When MgO2 (Pa-3) (-1.5% biaxial strain in the (001) plane) is calculated with DFT (r2SCAN) (remark: without LO-TO splitting), the maximum zone-center phonon frequency (no LO-TO splitting) is 921 1/cm.
When LaBi2O4Br (P4/mmm) is calculated with vdW-DF-cx, the enthalpy of formation is -2.2 eV atom⁻¹.
When orthorhombic Ta2Au3 (Fmmm) is calculated with DFT (r2SCAN), the cell length a is 4.113 Å, the b lattice parameter is 4.114 Å, the unit-cell parameter c is 20.54 Å, the ρ is 18.21 g cm⁻³, the mean NN distance is 2.868 Å and the mean interatomic distance between tantalum and its 12 nearest neighbouring atoms is 2.892 Å.
When MgAg2GeS4 (I-42m) is calculated with hybrid DFT (HSE06), the computed E_gap is 2.0 eV.
We ran SCAN on trigonal HfMoC (P31m) (remark: doubtful: it includes the strain energy of another functional's geometry) and found that its enthalpy of formation is -0.5 eV atom⁻¹.
When trigonal NbWVO9 (P3m1) is calculated with DFT (PBEsol), the magnetization M is 0.0 Bohr magnetons per atom.
We ran SOGGA on SrHfP2O8 (C2/m) (remark: doubtful) and found that its harmonic mean of the directional hole effective masses is 4.737 m0.
When TiRhCuAl (F-43m) is calculated with DFT (PBEsol), the bulk modulus K is 179 GPa.
When cubic KPd2H (Fd-3m) is calculated with optB88-vdW, the lowest optical phonon frequency at Γ (imaginary shown as negative) is 55.85 1/cm.
We ran DFT (PBEsol) on Ca2SnSe3 (P-3m1) and found that its lowest optical phonon frequency at Γ (imaginary shown as negative) is 62.91 1/cm.
When cubic HfRhCo4 (F-43m) (in the unit cell of NbRhCo4) is calculated with DFT-LDA, the magnetization M is 0.9 Bohr magnetons per atom.
We ran DFT (r2SCAN) on monoclinic Ga2Al3As5 (C2) and found that its vt (polycrystal) is 3.259 km s⁻¹ and its Debye temperature from elastic constants is 379.5 K.
We ran DFT (PBEsol) on triclinic TaMo5 (P-1) and found that its mean density of states in a window of roughly ±0.4 eV centred on EF is 0.531 states/eV per atom and its ω_max(Γ) of the simulation cell is 261.8 1/cm.
We ran DFT (r2SCAN) on hexagonal Zr3Ti3Al2Si (P-62m) and found that its ρ is 4.936 g cm⁻³, its mean NN distance is 2.730 Å, its cell length a is 7.341 Å, its unit-cell parameter c is 3.600 Å and its mean distance between the aluminum site and the 9 closest atoms is 2.856 Å.
We ran DFT (PBEsol) on hexagonal Ti6GeSi (P-6m2) (remark: doubtful: the cell is unstable against strain in DFT) and found that its elastic modulus C11 is -70.87 GPa, its elastic modulus C12 is 398.9 GPa, its elastic modulus C13 is 90.35 GPa, its elastic modulus C33 is 260.1 GPa and its elastic modulus C44 is 58.62 GPa.
We ran DFT (r2SCAN) on Ti3NbAl4 (C2) and found that its ρ is 4.376 g cm⁻³, its mean NN distance is 2.708 Å, its cell length a is 9.445 Å, its b lattice parameter is 5.065 Å, its unit-cell parameter c is 5.680 Å and its angle β between the conventional lattice vectors a and c is 105.8 deg.